Simulation summary

compound & symmetry & system & method & remark & result & experiment \\
\hline
zinc tin trioxide & R-3, No. 148 & on the lattice of ZnGeO3 & MACE-MPA-0 (machine-learned potential) & - & second-order elastic constant C44 59.12 GPa & - \\
beryllium monoxide & P4_2/mnm, No. 136 & +1% biaxial strain in the (001) plane & DFT (PBEsol) & without LO-TO splitting & top zone-centre optical mode 961 1/cm & unstrained BeO (bromellite, P63mc): highest zone-centre phonon = 1097 cm⁻¹ (Raman) \\
PdInSn2 & P-3m1, No. 164 & - & WC & - & DOS near E_F (about ±0.2 eV) 0.408 states/eV per atom; ⟨v_F⟩ 7.383 10⁵ m/s & - \\
Ge2SiN4 & Cc & +1.12% shear strain between [010] and [001] & DFT (PBEsol) & - & theoretical VBM–CBM gap 2.56 eV & - \\